the unimolecular decomposition of ZnHCl(g) to ZnCl(g) and H(g) was studied in ωB97M-V//ωB97X-D3(BJ) (remark: not checked against measurements), where its D_0 equals 3.43 eV.
the palladium–platinum neutral-atom pair in isolation (energies in the center-of-mass system, collision at zero impact parameter, lowest state found) was studied in scalar-relativistic r2SCAN (remark: not checked against measurements; lacks spin-orbit coupling, which matters here), where its internuclear separation at closest approach for E = 1 eV equals 1.884 Å, its internuclear separation at closest approach for E = 3 eV equals 1.812 Å, its internuclear separation at closest approach for E = 10 eV equals 1.660 Å, its internuclear separation at closest approach for E = 30 eV equals 1.463 Å and its internuclear separation at closest approach for E = 100 eV equals 1.209 Å.
Within transition-state theory on r2SCAN+rVV10, MoO2Br2 adsorbed on Cu (111), bare (simulation cell cross-section 0.88 nm²) is found to have an Arrhenius activation energy of molecular desorption at 250 °C of 1.61 eV, a log₁₀ of the Arrhenius prefactor for desorption of the intact molecule, in s⁻¹, at 250 °C of 17.2, a base-10 logarithm of the rate constant for desorption of the intact molecule in s⁻¹ at 150 °C of -2.0, a base-10 logarithm of the rate constant for desorption of the intact molecule in s⁻¹ at 250 °C of 1.7, a base-10 logarithm of the rate constant for desorption of the intact molecule in s⁻¹ at 350 °C of 4.2 and a base-10 logarithm of the rate constant for desorption of the intact molecule in s⁻¹ at 450 °C of 5.9.
wurtzite AlN with Be on 16.7% of the cation sites and Hf on 16.7% of the cation sites (stress-free, one quasi-random Al32Be8Hf8N48 cell) was studied in r2SCAN+rVV10, where its static k value perpendicular to the c-axis at fixed strain equals 10.21 and its static dielectric constant along c at fixed strain equals 14.96.
gaseous ZrCp(OH) (name: (cyclopentadienyl)(hydroxo)zirconium) was studied in B2GP-PLYP-D3(BJ)//ωB97X-D3(BJ) (remark: not checked against measurements; a ground state's spin is unsure), where its adiabatic electron affinity (AEA) equals 0.20 eV and its VDE (anion) equals 0.29 eV.
The reaction O-H* + HfCl4 → O-HfCl3* + HCl at a full inhibitor layer of trimethoxy(phenyl)silane (bound by SiPh(OMe)3 + H* → SiC8H11O2* + CH4O; 2.5 per nm²) on amorphous HfO2 surface with an OH density of 6.7 nm⁻² (10 Pa gas pressure, 1.19 nm² cell) was studied in transition-state theory on optB88-vdW//r2SCAN+rVV10 (remark: not checked against measurements; an unconfirmed saddle; one patch of a glass that a learned potential made; other bonds change too; with estimated vibrations), where its log10 of the net rate per site in s⁻¹ at 150 °C, ignoring competing reactions equals -6.1, its log10 of the net rate per site in s⁻¹ at 250 °C, ignoring competing reactions equals -5.3 and its log10 of the net rate per site in s⁻¹ at 350 °C, ignoring competing reactions equals -4.7.
Within transition-state theory on optB88-vdW//r2SCAN+rVV10, the reaction O-H* + PH3 → O-PH2* + H2 on amorphous Si2N2O with surface coverages of 1.7 nm⁻² for NH2, 3.4 nm⁻² for OH and 3.4 nm⁻² for NH (10 Pa gas pressure, 1.18 nm² cell) (remark: r2SCAN+rVV10 missed its lab check on sticking probabilities; its edge-sharing tetrahedra may be unusually reactive; one patch of a glass that a learned potential made; the slab has a lower form; with estimated vibrations) is found to have a log10 of the net rate per site in s⁻¹ at 150 °C, ignoring competing reactions of -25.9, a log10 of the net rate per site in s⁻¹ at 250 °C, ignoring competing reactions of -20.7, a log10 of the net rate per site in s⁻¹ at 350 °C, ignoring competing reactions of -17.2 and a log10 of the net rate per site in s⁻¹ at 450 °C, ignoring competing reactions of -14.6.
N substituting for O at the 180° domain wall on (100) in ferroelectric orthorhombic (Pca2_1) HfO2 (with the tetragonal pattern reversed and the polar layers in register, charge -1, defect at (0.25, 0.75, 0.25) of the non-polar parent's cell, 3-fold O site, one defect per 51 Å² of wall, wall moving with oxygen crossing the cation plane) was studied in r2SCAN+rVV10 (remark: not checked against measurements), where its domain-wall motion barrier without the defect, for the same wall area equals 0.097 eV.